We ran ωB97M-V//ωB97X-D3(BJ) on the splitting of a free ZnHF molecule into neutral ZnH and F fragments (remark: not checked against measurements) and found that its bond cleavage energy at 0 K is 5.48 eV.
When the gas-phase dissociation HfF4(PMe3) → HfF4 + PMe3 is calculated with ωB97M-V//ωB97X-D3(BJ) (remark: not checked against measurements), the bond cleavage energy at 0 K is 0.90 eV.
When the gas-phase dissociation MoCl3(OMe) → MoCl2(OMe) + Cl is calculated with r²SCAN-D4//ωB97X-D3(BJ) (remark: not checked against measurements), the bond cleavage energy at 0 K is 3.59 eV.
We ran r²SCAN-D4//ωB97X-D3(BJ) on the gas-phase dissociation CuCp(PH3) → CuCp + PH3 (remark: not checked against measurements) and found that its bond cleavage energy at 0 K is 2.18 eV.
We ran B2GP-PLYP-D3(BJ)//ωB97X-D3(BJ) on the gas-phase dissociation AlCl3(SMe2) → AlCl3 + Me2S (remark: not checked against measurements) and found that its bond cleavage energy at 0 K is 1.31 eV.
When the gas-phase dissociation GeCl4(py) → GeCl4 + pyridine (py: pyridine) is calculated with r²SCAN-D4//ωB97X-D3(BJ) (remark: not checked against measurements), the bond cleavage energy at 0 K is 0.18 eV.
When the reaction FeBr(CO)<sub>2</sub>(g) → FeBr(CO)(g) + CO(g) is calculated with CCSD(T)//ωB97X-D3(BJ) (remark: not checked against measurements; a ground state's spin is unsure), the bond cleavage energy at 0 K is 0.73 eV.
When the gas-phase dissociation AlF2Br → AlFBr + F is calculated with ωB97M-V//ωB97X-D3(BJ) (remark: not checked against measurements), the bond cleavage energy at 0 K is 6.59 eV.
We ran r²SCAN-D4//ωB97X-D3(BJ) on the splitting of a free MoO<sub>2</sub>Br molecule into neutral MoO<sub>2</sub> and Br fragments (remark: not checked against measurements) and found that its bond cleavage energy at 0 K is 4.04 eV.
We ran ωB97M-V//ωB97X-D3(BJ) on the gas-phase dissociation RhO(OH)2 → Rh(OH)2 + O (remark: not checked against measurements; unsure, as CCSD(T) disagrees) and found that its bond cleavage energy at 0 K is 3.49 eV.
We ran PBE0-D3(BJ)//ωB97X-D3(BJ) on the splitting of a free SeI<sub>3</sub> molecule into neutral SeI<sub>2</sub> and I fragments (remark: not checked against measurements) and found that its bond cleavage energy at 0 K is 0.58 eV.
When the gas-phase dissociation GaMe3(C2H4) → GaMe3 + C2H4 is calculated with ωB97M-V//ωB97X-D3(BJ) (remark: not checked against measurements), the bond cleavage energy at 0 K is 0.22 eV.